Computed values

vacuum-separated ZrO2 (111) slab containing 5 cation planes and constructed from the non-centrosymmetric orthorhombic structure (space group Pca2_1), P along c, adsorption of 1 OH⁻ on the P+ surface and 1 H⁺ on the P− surface per 46 Å² by r2SCAN+rVV10 (remark: not checked against measurements) -> surface energy γ (mean of both faces, relative to the crystal and free H2O at 0 K) 1.17 J m⁻², total energy referenced to the bulk monoclinic (P21/c) crystal and isolated H2O molecules at T = 0 K 368.1 meV per cation, total energy of the corresponding bulk phase relative to the bulk m-phase (P21/c) 34.8 meV per cation, ΔE_rxn per pair of charges added to the faces (clean-slab reference, H2O consumed, exothermic if negative) -2.410 eV
a free-standing (011) film of 4 cation layers cut from polar orthorhombic (Pca21) Hf0.5Zr0.5O2, polar axis c, Hf and Zr in alternate planes, with 1 × (F⁻ added on the positive face and O replaced by F on the negative face) per 37 Å² cell by PBEsol on r2SCAN+rVV10 geometries (remark: not checked against measurements) -> surface energy γ (mean of both faces, relative to the crystal and free HF and H2O at 0 K) 0.81 J m⁻², energy with respect to the bulk monoclinic (P21/c) phase and isolated HF and H2O molecules at 0 K 526.7 meV per cation, total energy of the corresponding bulk phase relative to the bulk m-phase (P21/c) 55.2 meV per cation, surface charge-pair formation energy E_f with respect to the clean film (per pair, HF in, H2O out, favorable if negative) -4.041 eV, E_vac at the face with positive polarisation charge referenced to E_vac at the face with negative polarisation charge 1.75 eV
cubic-derived (Fm-3m) HfO2 (111) film with 3 layers of metal ions and vacuum on both sides, clean slab with symmetry constraints by one-shot HSE06 on r2SCAN+rVV10 orbitals and geometries (remark: not checked against measurements; keeps its phase only while its symmetry is held) -> surface energy γ (mean of both faces) 0.99 J m⁻², ΔE vs. bulk monoclinic (P21/c) 690.6 meV per cation